DFT results

r2SCAN meta-GGA predicts that Ta4BAs in P4/mcc has an As 4p orbital occupancy per atom of 3.5 and a normalized first moment of the occupied As 4p projected density of states about E_F of -5.78 eV.